{"formula": "hydroxylated α-quartz SiO2(0001) with 9.7 geminal silanols per nm²", "case": "etch step (*O)2SiF2 + HCOOH(g) → (*O)SiF2(OCHO) + *OH (HCOOH breaking the Si-O back bond), 1.44 nm² cell", "xc": "r²SCAN+rVV10", "length of the newly formed Si-O bond in the product [Å]": 1.66, "length of the newly formed O-H bond in the product [Å]": 0.98}
{"formula": "amorphous hydrogenated silicon carbonitride (a-SiCN:H) containing 39 at.% hydrogen (Si36N22C28H54 model)", "case": "one Ar atom, at one cell's lowest site, centred 2.86 Å from the nearest atom of the undisturbed glass, closest contact Ar to H 2.88 Å", "xc": "rev-vdW-DF2 on r²SCAN+rVV10 geometries", "remark": "not checked against measurements; the glass is a bond-switching model", "binding energy of the dissolved species in the host (free gas as zero, negative if bound) [eV]": -0.24}
{"formula": "a-InGaZnO4 cooled at a rate of 3 × 10¹² K/s", "case": "O atom (neighbours Ga at 1.83 Å (which has 4 O), Ga at 1.87 Å (3 O), In at 2.19 Å (5 O); 3.03 Å from the defect) at an O vacancy (charge +1; the missing O was bonded to 1 In, 1 Ga and 1 Zn; nearest metals Ga at 1.9 Å, In at 2.1 Å, Zn at 2.2 Å, Ga at 3.6 Å and Ga at 3.7 Å)", "xc": "LAK on r²SCAN geometries", "remark": "not checked against measurements; a learned potential made the glass; this form is never the stable one in HSE06", "contact hyperfine parameter for O-17 [MHz]": -58.1, "smallest-magnitude principal value of the ¹⁷O hyperfine tensor [MHz]": -48.1, "oxygen-17 principal hyperfine parameter A of intermediate magnitude [MHz]": -48.6, "¹⁷O hyperfine principal value (largest in magnitude) [MHz]": -77.7}
{"formula": "SiF3I adsorbate on the silicon-terminated (112) face of tetragonal-phase MoSi2", "xc": "detailed balance with unit sticking on rev-vdW-DF2", "remark": "this method missed its lab check on binding energies", "log10 of the rate constant for desorption in s⁻¹ at 200 °C": 12.8, "log10 of the rate constant for desorption in s⁻¹ at 300 °C": 13.3, "log10 of the rate constant for desorption in s⁻¹ at 400 °C": 13.6}